Calculated properties

At the HSE06 ΔSCF on r²SCAN+rVV10 geometries level, a surface Al atom (bonded to 4 O; 2.4 Å below the adsorbate-free surface's top heavy atom) beside reacted HfCl4 (split into Cl3Hf (on Al and O) and Cl (on Al)) on clean amorphous Al2O3 (surface coverage 0.90 nm⁻²) (remark: its lab check passed, but had no case like this; one small patch, and a learned potential made the glass; its calibration, in a metal, may not carry over; other products may be lower) shows an Al 2p3/2 BE (vs. E_vac of the adsorbate-free surface, one-point calibration to experiment) of 80.41 eV. According to r²SCAN ΔSCF, an In atom (with a share of the trapped electrons; neighbours O at 2.13, 2.22 and 2.32 Å; nearest metal In at 2.77 Å; 4.4 Å from the defect) at interstitial H (charge -1; as a hydroxyl; nearest metals In at 2.5 Å, In at 2.7 Å, Ga at 2.8 Å, In at 2.8 Å and In at 2.9 Å) in amorphous In-Ga-Zn oxide (In:Ga:Zn = 2:2:1) (remark: not checked against measurements; a learned potential made the glass; metals trap two of the electrons, and in HSE06 such forms are almost never as stable as charge +1; without the cell's charged background, about 0.2 eV higher per unit of positive charge) has an indium 3d core-level binding energy minus its mean value in the film without defects of -0.02 eV.